DFT results

## H-decorated V_O near the interface between Al2O3 and GaN(0001), 1.1 Å deep in a-Al2O3 on N-face GaN (000-1), interface 2
HISS results
remark: one site in one model; the passivant doesn't stay bonded at the defect; includes a wider rearrangement of the stack; its depth differs with its charge; not checked against measurements
energy released on binding a free H atom, with the defect in charge state +1 both before and after: 3.98 eV

## N dangling bond + H, backed by two Si, near the interface of Si3N4 on polar Al0.25Ga0.75N faces, 2.6 Å deep in a-Si3N4 on N-face Al0.25Ga0.75N (000-1), interface 2
r²SCAN results
remark: one site in one model; a lower structure may be missing; not checked against measurements
H binding energy relative to the gas-phase atom (positive when bound, EF midway between the VBM and CBM of Al0.25Ga0.75N): 4.10 eV
E_bind(H) (isolated-atom reference, exothermic positive, EF = E_CBM of Al0.25Ga0.75N): 2.95 eV

## nitrogen substituting for oxygen together with added hydrogen near the amorphous Al2O3/amorphous InGaZnO4 interface, 0.2 Å from interface 1 on the amorphous InGaZnO4 side
HSE06 results
remark: one site in one model; includes a wider rearrangement of the stack; its depth differs with its charge; the passivant doesn't stay bonded at the defect; not checked against measurements
energy released on binding a free H atom, with the defect in charge state +5 both before and after: 3.33 eV
energy released on binding a free H atom, with the defect in charge state +4 both before and after: 2.78 eV

## Si vacancy with added H near the interface of HfO2/SiO2 on Si0.75Ge0.25(001) strained to Si, Si0.75Ge0.25 side, 3.1 Å from interface 1, i.e. the upper (001) face of Si0.75Ge0.25 meeting SiO2
HSE06 results
remark: one site in one model; not checked against measurements
energy released on binding a free H atom, with the defect in charge state +1 both before and after: 3.32 eV
energy released on binding a free H atom, with the defect in charge state 0 both before and after: 3.29 eV
E_bind(H) (relative to the isolated atom, εF at the VBM of Si0.75Ge0.25, positive if exothermic): 3.29 eV

## Cu on Si's site with added H near the interface of SiO2 on Si(001), 3.6 Å into the Si from interface 1
HISS results
remark: one site in one model; not checked against measurements
energy released on binding a free H atom, with the defect in charge state 0 both before and after: 2.98 eV
energy released on binding a free H atom, with the defect in charge state -1 both before and after: 2.70 eV
energy released on binding a free H atom, with the defect in charge state -2 both before and after: 2.66 eV
H binding energy with respect to the isolated atom, Fermi energy at the valence-band edge of Si (positive if binding is favourable): 2.96 eV
BE relative to gas-phase atomic H (EF = (EC + EV)/2 of Si, positive = favorable binding): 2.78 eV
binding energy relative to an isolated H atom with the Fermi level at the Si conduction band minimum (positive = bound): 2.66 eV

## P on Ge's site with added H near the interface of pseudomorphic Si0.5Ge0.5 on Si(001), 3.5 Å from interface 1 on the Si0.5Ge0.5 side
HSE06 results
remark: one site in one model; not checked against measurements
energy released on binding a free H atom, with the defect in charge state +1 both before and after: 0.61 eV

## V_O–H complex near the a-ZrO2/a-Al2O3 interface, 0.6 Å from interface 1 on the amorphous ZrO2 side
r²SCAN results
remark: one site in one model; not checked against measurements
energy released on binding a free H atom, with the defect in charge state 0 both before and after: 2.85 eV
binding energy Eb referenced to an isolated H atom, positive for a bound state, for the Fermi level at the conduction band minimum of amorphous ZrO2: 2.85 eV

## Si-site B complexed with H in the vicinity of the Si(001)–Si3N4 interface, d_int = 9.3 Å (in Si, from interface #1)
r²SCAN results
remark: one site in one model; not checked against measurements
energy released on binding a free H atom, with the defect in charge state -1 both before and after: 1.33 eV
H binding energy with respect to the isolated atom, Fermi energy at the valence-band edge of Si (positive if binding is favourable): 2.28 eV
BE relative to gas-phase atomic H (EF = (EC + EV)/2 of Si, positive = favorable binding): 1.91 eV
binding energy relative to an isolated H atom with the Fermi level at the Si conduction band minimum (positive = bound): 1.53 eV

## carbon substituting for oxygen together with added hydrogen near the amorphous Al2O3/amorphous InGaZn4O7 interface, 1.9 Å from interface 1 on the amorphous InGaZn4O7 side
HISS results
remark: one site in one model; includes a wider rearrangement of the stack; an unsure charge correction; the passivant doesn't stay bonded at the defect; not checked against measurements
Eb(H) at EF = EV of a-InGaZn4O7 (vs. free H atom, Eb > 0 means bound): 5.51 eV
Eb(H) at EF = midgap of a-InGaZn4O7 (vs. free H atom, Eb > 0 means bound): 3.81 eV

## a Si vacancy with added H near the interface of HfO2/SiO2 on Si(001), 3.0 Å into the Si from interface 1, the upper (001) face of Si against SiO2
HSE06 results
remark: one site in one model; not checked against measurements
energy released on binding a free H atom, with the defect in charge state -2 both before and after: 2.69 eV
binding energy relative to an isolated H atom with the Fermi level at the Si conduction band minimum (positive = bound): 2.95 eV

## C on Si's site with added H near the interface of nitrided SiO2 on the polar faces of 4H-SiC, 0.7 Å into 4H-SiC from interface 1, Si face (0001) of 4H-SiC against nitrided SiO2
HISS results
remark: one site in one model; the passivant doesn't stay bonded at the defect; its depth differs with its charge; not checked against measurements
energy released on binding a free H atom, with the defect in charge state +2 both before and after: 3.84 eV

## W on Ga's site with added H near the interface of amorphous Al2O3 on β-Ga2O3(-201), 7.0 Å into the β-Ga2O3 from interface 1
r²SCAN results
remark: one site in one model; the passivant doesn't stay bonded at the defect; not checked against measurements
energy released on binding a free H atom, with the defect in charge state +3 both before and after: 2.47 eV
binding energy (positive if bound) relative to a free H atom (Fermi level at mid-gap of β-Ga2O3): 2.16 eV

## C dangling bond (backed by three C) with added H near the interface of SiO2 on diamond(111), 0.9 Å into the diamond from interface 2
HSE06 results
remark: one site in one model; a lower structure may be missing; not checked against measurements
energy released on binding a free H atom, with the defect in charge state 0 both before and after: 4.51 eV
binding energy (positive if bound) relative to a free H atom (Fermi level at the VBM of diamond): 4.51 eV
binding energy (positive if bound) relative to a free H atom (Fermi level at mid-gap of diamond): 4.51 eV
binding energy (positive if bound) relative to a free H atom (Fermi level at the CBM of diamond): 2.41 eV

## an O vacancy with added H near the interface of Hf0.5Zr0.5O2/SiO2 on Si(001), 0.1 Å into the amorphous SiO2 from interface 2, the first interface of SiO2 with Hf0.5Zr0.5O2
r²SCAN results
remark: one site in one model; not checked against measurements
energy released on binding a free H atom, with the defect in charge state +1 both before and after: 3.65 eV
H binding energy with respect to the isolated atom, Fermi energy at the valence-band edge of Si (positive if binding is favourable): 2.99 eV
BE relative to gas-phase atomic H (EF = (EC + EV)/2 of Si, positive = favorable binding): 3.37 eV
binding energy relative to an isolated H atom with the Fermi level at the Si conduction band minimum (positive = bound): 3.64 eV

## oxygen vacancy with an added hydrogen atom near the interface of orthorhombic Hf0.5Zr0.5O2(100) deposited on amorphous SiO2, offset 0.7 Å from interface no. 1 toward the interior of the orthorhombic Hf0.5Zr0.5O2
HSE06 results
remark: one site in one model; the defect moves or rebonds away from this site; the passivant doesn't stay bonded at the defect; includes a wider rearrangement of the stack; its depth differs with its charge; not checked against measurements
binding energy (positive if bound) relative to a free H atom (Fermi level at mid-gap of orthorhombic Hf0.5Zr0.5O2): 2.87 eV

## nitrogen substituting for oxygen together with added hydrogen near the amorphous HfO2/amorphous In2O3 interface, 0.6 Å from interface 1 on the amorphous In2O3 side
HSE06 results
remark: one site in one model; includes a wider rearrangement of the stack; the passivant doesn't stay bonded at the defect; its depth differs with its charge; not checked against measurements
energy released on binding a free H atom, with the defect in charge state +1 both before and after: 4.01 eV